Formula	Case	Theory	Remark	Axial ¹⁹³Ir hyperfine coupling b (A∥ = a + 2b) [MHz]
ZnO (zinc(II) oxide)	point defect Ir(Zn), charge 0, spin 3/2, about C3v symmetry, nucleus: Ir with 4 O at 2.13 to 2.15 Å, part of the defect and with the most spin	DFT-HSE06	transition-metal guests' couplings missed their lab check; the orbital term is left out, and may be large; the isotropic part lacks core polarization; in a test radical the isotropic part was over 25% off the all-electron value	0.92